First-principles data

r2SCAN on r2SCAN+rVV10 geometries run on partially F-terminated AlN(0001) (three F to every four top Al atoms), surface Al atom (bonded to 3 N and F; 1.8 Å below the adsorbate-free surface's top heavy atom; one of 2 alike) beside intact adsorbed MeOH, θ = 1.00 nm⁻² (remark: the slab has an unscreened polarization field; a bond of the surface opens) finished: Bader effective charge of aluminum in the ground state = 2.42 e, final-state partial charge on Al from Bader analysis, including the charge of the core hole = 2.65 e